Calculated properties

Calculations on Ge substituting for Si in Ir3NiSi2 [P-4m2] (1 in 8) with PET-OMat-S (machine-learned potential) yield an energy of substitution of 1.28 eV.
Calculations on Sb substituting for Sc in AlB2-type ScB2 [P6/mmm] (1 in 8) with MACE-MPA-0 (machine-learned potential) yield an energy of substitution of 4.93 eV.
Calculations on a Cu_Ir center in orthorhombic IrB [Cmcm, #63] (1 in 16) with r2SCAN yield an energy of substitution of 2.48 eV.
Calculations on a Zn_Ag center in trigonal BaCaAg2As2 [P-3m1, #164] (1 in 8) with PBEsol yield an energy of substitution of 0.39 eV.
Calculations on a Sb_Ta center in γ′-TaCo3 (1 in 8) with r²SCAN+SOC yield an energy of substitution of 1.61 eV.
Calculations on a Pd_V center in cubic VCo3 [Pm-3m, #221] (1 in 8) with HSE06 yield an energy of substitution of 3.34 eV.
Calculations on a Lu_Sc center in tetragonal ScCu6Si2 [P4/mmm, #123] (1 in 4) with HSE06 (remark: doubtful: it includes the strain energy of another functional's geometry) yield an energy of substitution of -0.22 eV.
With SOGGA, we obtain for a Mo_Mn center in tetragonal Mn2B [I4/mcm, #140] (1 in 16) (remark: doubtful: it includes the strain energy of another functional's geometry) an energy of substitution of 0.82 eV.
Calculations on a Hf_Sc center (15-fold site) in hexagonal Sc2Ni12P7 [P-6, #174] (1 in 4) with PBEsol yield an energy of substitution of 0.54 eV.
Calculations on a Co_Ti center (7-fold site) in tetragonal Ti5Te4 [I4/m, #87] (1 in 15) with PBEsol yield an energy of substitution of 1.58 eV.
With r2SCAN, we obtain for a Cr_Mo center in hexagonal W2MoTe6 [P-6m2, #187] (1 in 4) (remark: doubtful: it includes the strain energy of another functional's geometry) an energy of substitution of 1.09 eV.
Calculations on an I_S center (site 2 of 3) in orthorhombic Cu3AsS4 [Pmn21, #31] (1 in 16) with r2SCAN yield an energy of substitution of 1.19 eV.
Calculations on Br substituting for Te (site 1 of 4) in In8Te4Se3S [P3m1] (1 in 12) with r²SCAN+D3(BJ) (remark: doubtful) yield an energy of substitution of 0.22 eV.
Calculations on Se substituting for P in Zn2SnSiP4 [I-4] (1 in 16) with HSE06 (remark: doubtful: it includes the strain energy of another functional's geometry) yield an energy of substitution of 0.80 eV.
Calculations on an As_Ge center in A15 Cr3Ge (1 in 8) with OFR2 (remark: doubtful: it includes the strain energy of another functional's geometry) yield an energy of substitution of 0.05 eV.
Calculations on a Pb_Sb center in cubic Sr4SbTe3 [Pm-3m, #221] (1 in 4) with HSE06 yield an energy of substitution of 0.89 eV.